Crystal & Method & Remark & Result \\
\hline
Ta$_2$O$_5$(110) [C2/c]/NaCl(110) [Fm-3m] junction, coincidence cell 3 & r²SCAN+rVV10 with HSE06 band edges & - & valence offset (film less substrate) 0.362 eV; conduction offset (film less substrate) -1.64 eV \\
bilayer with In2Se3-tet on top of PtO$_2$ & HSE06 with r²SCAN's spin-orbit shift & - & calculated lower sheet's gap 3.43 eV; calculated upper sheet's gap 1.50 eV \\
CoAl(110) [Pm-3m] on AlGaN$_2$(100) [Pmc2$_1$] [wurtzite (11-20)] & r²SCAN+rVV10 with HSE06 band edges & this method failed a lab check: a barrier's change between two metals on one substrate & electron barrier 1.85 eV; hole barrier 2.54 eV \\
Ti$_2$AlC(0001) [P6$_3$/mmc]/W(111) [Im-3m], coincidence cell 4 & r²SCAN+rVV10 & - & work of separation 4.34 J/m²; shortest distance across 2.45 Å; contact potential 0.459 eV \\